Simulation summary

PBE0-D3(BJ)/SMD//B3LYP-D4 run on transformation of NH2OH plus SiF(OH)2(OSiH3) into SiF(OH)2(ONH2) plus SiH3(OH) under aqueous conditions, 1 M undissociated species in pure water, implicit solvent only (remark: checked against only a few measurements) finished: free energy of reaction ΔG_r (T = 25 °C) = 20.8 kJ mol⁻¹
BEEF-vdW on rescaled rev-vdW-DF2 geometries run on Mo_Al defect 4.7 Å below the Al(111) surface (remark: the same calculation in rev-vdW-DF2 missed its lab check on pure metals) finished: reaction energy ΔE for host + Mo(s) → Mo-substituted host + Al(s) = -0.96 eV
HSE06 on r2SCAN+rVV10 geometries run on antipolar orthorhombic (Pbca) Hf0.5Zr0.5O2 with Y on 6.25% of the cation sites and compensating vacancies on 1.56% of the O sites, clamped to the polar phase's (111) plane at +3% biaxial strain, in its own lowest orientation, one quasi-random Hf15Zr15Y2O63 cell (remark: not checked against measurements) finished: total energy difference with respect to the Pca2_1 ferroelectric film = 3.4 meV per formula unit
HSE06 on r2SCAN geometries run on amorphous mixed oxide of indium, gallium and zinc in the atomic proportions 1:3:6, Zn atom (bonded to 4 O at 1.88 to 2.02 Å), pristine, quenched model 4 (remark: such values missed their lab check; a learned potential made the glass) finished: ⁶⁷Zn quadrupolar coupling constant C_Q = 14.3 MHz
r2SCAN + T-matrix and Boltzmann transport run on cubic BAs, As-site O (OAs), 1×10²⁰ cm⁻³ defects in the +1 charge state, O displaced from the lattice site on relaxation, without phonon–carrier scattering (remark: this method missed its lab check on dopants that give free carriers) finished: phonon thermal conductivity k_ph at room temperature for a Casimir length of 20 nm = 15.5 W/mK, phonon thermal conductivity k_ph at room temperature for a Casimir length of 100 nm = 32.6 W/mK, phonon thermal conductivity k_ph at room temperature for a Casimir length of 1000 nm = 53.6 W/mK
r2SCAN+rVV10//rev-vdW-DF2 run on loss of one Cl atom from adsorbed BHCl to the Cu(111) surface, leaving BH* and Cl* (remark: the same calculation in rev-vdW-DF2 missed its lab check) finished: activation barrier relative to the adsorbed reactant = 0.43 eV
LAK on r2SCAN geometries run on Ga-Zn-O in the amorphous phase (Ga:Zn at. ratio 1:2), O atom (neighbours Ga at 1.86 Å (which has 4 O), Ga at 1.88 Å (4 O), Zn at 2.11 Å (4 O); 2.46 Å from the defect) at interstitial H (charge -1; as H on metal; nearest metals Zn at 1.6 Å, Zn at 1.8 Å, Ga at 2.8 Å, Ga at 2.9 Å and Ga at 3.1 Å) (remark: such values missed their lab check; a learned potential made the glass; usually not the lowest form at this charge) finished: ¹⁷O QCC (C_Q) = 6.05 MHz, EFG asymmetry parameter η = 0.64
r²SCAN run on ordered Hf0.5Zr0.5O2 (space group Pc), Hf-site Sb (SbHf), ferroelectric orthorhombic phase with alternating (001) planes of Hf and Zr, q = +1 finished: Q_Hf (Bader, single atom at r = 3.5 Å from the defect centre) = 2.65 e, Q_O (Bader, single atom at r = 3.5 Å from the defect centre) = -1.31 e, Q_Zr (Bader, single atom at r = 3.6 Å from the defect centre) = 2.68 e, Q_Zr (Bader, single atom at r = 3.7 Å from the defect centre) = 2.68 e, Q_O (Bader, single atom at r = 4.5 Å from the defect centre) = -1.34 e
LAK with a full core hole on r2SCAN geometries run on low-density a-InGaZnO4 model with ρ = 5.53 g·cm⁻³, O atom (of a hydroxyl; neighbours Ga at 1.87 Å (which has 4 O), In at 2.22 Å (6 O); H at 0.980 Å; 0.98 Å from the defect) at interstitial H (charge +1; as a hydroxyl; nearest metals Ga at 2.4 Å, In at 2.7 Å, Ga at 2.8 Å, Zn at 2.9 Å and Ga at 2.9 Å) (remark: such values missed their lab check; a learned potential made the glass) finished: O K-edge XAS onset shift vs. the same atom in the defect-free structure = 1.80 eV, shift in the center of gravity of the O K-edge absorption relative to the same atom without the defect = 0.71 eV
r2SCAN+rVV10 run on pristine Mo(110) surface, reaction SiH2* → SiH* + H* (further dissociation; following SiH4 → SiH3* + H* and then SiH3* → SiH2* + H*; the grafted Si is bonded to four Mo of the surface), 1.12 nm² simulation cell finished: zero-point energy difference between transition state and initial state = -0.05 eV, difference in zero-point energy between products and reactants (products minus reactants) = -0.02 eV
ωB97M(2) with measured sublimation enthalpies run on reaction Ru(C2H5)Cp(CO)2(g) + 2 HCHO(g) → Ru(s) + 7/2 C2H2(g) + 4 CO(g) + 7/2 H2(g) (remark: the same calculation in ωB97M-V missed its lab check) finished: enthalpy change of the reaction at 298 K = 8.88 eV
rev-vdW-DF2//r2SCAN+rVV10 run on H2O2/m-HfO2(-111) (clean surface), adsorbed as the whole molecule, 0.76 per square nanometre (remark: at best metastable, as a reacted form is lower in r2SCAN+rVV10) finished: adsorption energy, defined as E(adsorbate/surface) − E(surface) − E(free adsorbate) = -1.39 eV
HSE06-D3(BJ)//r2SCAN+rVV10 run on fluorinated wurtzite ZnO(10-10), with 11.9 F per nm², reaction Zn* + F* + Htfac(g) → Zn(tfac)* + HF(g) (tfac = trifluoroacetylacetonate) at a top Zn atom (originally bonded to 4 F and 1 O), 1.34 nm² cell (remark: not checked against measurements; the surface is metastable, as it has a lower form) finished: ΔE_uptake of the ligand = -0.30 eV
ωB97M(2)//PBE0-D3(BJ) run on the gas-phase reaction SnCl3(NHtBu) → SnCl3(NH2) + Me2C=CH2 (remark: not checked against measurements) finished: reaction enthalpy at 298 K = 75.8 kJ mol⁻¹
scalar-relativistic PBE0 run on phosphorus–lead neutral-atom pair in isolation, lowest-energy state found, with respect to the isolated atoms (remark: not checked against measurements) finished: interaction energy ΔE_int at 0.7 Å = 613.2 eV, interaction energy ΔE_int at 0.8 Å = 373.8 eV, interaction energy ΔE_int at 0.9 Å = 231.1 eV
ωB97M-V//ωB97X-D3(BJ) run on gaseous CuF(dmap), name: (1-dimethylamino-2-propoxo)fluorocopper (remark: not checked against measurements; a ground state's spin is unsure; the ion is at best metastable) finished: adiabatic ionization potential = 8.61 eV
RPBE//r2SCAN+rVV10 run on amorphous Si3N4 surface with 4.3 F/nm² and 4.3 NH/nm², etch step (*N)3SiF + HF(g) → (*N)2SiF2 + *NH (HF breaking the Si-N back bond), Si site, starting coordination 1 F (1.58 Å) + 3 N (1.73, 1.77, 1.80 Å), rupture of the 1.80 Å bond, lateral cell area 1.16 nm² (remark: not checked against measurements; one patch of a glass that a learned potential made; one site of one small amorphous model; the surface is metastable, as it has a lower form) finished: E_ads = E(surface + reactant) − E(surface) − E(reactant) = -0.24 eV
harmonic transition-state theory on optB88-vdW//rev-vdW-DF2 run on loss of one H atom from adsorbed CCHCHC to the Co(0001) surface, leaving CCHCC* and H* (remark: the same calculation in rev-vdW-DF2 missed its lab check on barriers) finished: log10 of the forward rate coefficient in s⁻¹ at 200 °C = -0.7, log10 of the forward rate coefficient in s⁻¹ at 300 °C = 1.8, log10 of the forward rate coefficient in s⁻¹ at 400 °C = 3.5, log10 of the site-normalized backward rate constant in s⁻¹ at unit coverages, 300 °C = 4.3
r²SCAN run on Al3Sc (space group Pm-3m), Ag diffusion by exchange with a vacancy, on the Al sublattice, in a pair with one Al vacancy finished: Bader charge on Ag at the saddle point = -1.27 e, local magnetic moment on Ag in the transition state = 0.0 Bohr magnetons, relaxation volume at the saddle point = 4.9 Å³, d_min(Ag-Al) at the TS = 2.82 Å, d_min(Ag-Sc) at the TS = 2.93 Å
RPBE//r2SCAN+rVV10 run on LaF3(0001) surface, reaction La* + 3 F* + 3 Al(CH3)3(g) → La vacancy + La(CH3)3(g) + 3 AlF(CH3)2(g) at a top La atom (originally bonded to 9 F), in-plane supercell area: 1.33 nm2 (remark: r2SCAN+rVV10 missed its lab check on which materials etch) finished: net reaction energy per atom removed = 5.24 eV
HSE06 run on cubic Y2O3, O vacancy (VO), most favourable atomic arrangement for each defect charge (remark: not checked against measurements) finished: ΔE^f (q = 0, hydrostatic, ΔV/V_0 = -1.5%) = 18 meV, ΔE^f (q = 0, hydrostatic, ΔV/V_0 = +1.5%) = -23 meV, change in defect formation energy at -2% biaxial strain in the (001) plane, most favorable orientation, charge state 0 = -2 meV, change in defect formation energy at +2% biaxial strain in the (001) plane, most favorable orientation, charge state 0 = -61 meV, change in defect formation energy at -1% strain under uniaxial stress along [110] for charge state 0, most favorable orientation = -4 meV, change in defect formation energy at +1% strain under uniaxial stress along [110] for charge state 0, most favorable orientation = -16 meV
rev-vdW-DF2 on r2SCAN+rVV10 geometries run on amorphous Si44N62H26 (a model of SiN:H at 20 at.% H concentration), reaction Si-H + HBr → Si-Br + H2 of one molecule with one Si-H bond, search over bonds of this kind, lowest result (remark: barely checked against measurements; the glass is a bond-switching model; probably about 0.2 eV too low, to judge by coupled cluster on molecules; the molecule may have easier ways to react) finished: transition-state energy relative to the gas-phase molecule and pristine glass = 0.74 eV
HISS run on V_O+2H complex in a-InGaZnO (In:Ga:Zn = 5:1:6), E_F = E_C, 7 sampled sites capable of trapping electrons (remark: a learned potential made the glass; not checked against measurements) finished: fraction of sites with stable charge state +2 = 100 %
PBE0-D3(BJ) run on the gas-phase reaction PbEt2 → PbEt + Et finished: DH_298 (bond dissociation enthalpy) = 156.1 kJ mol⁻¹, reaction entropy at a temperature of 298 K and a pressure of 1 bar = 181 J/(mol K)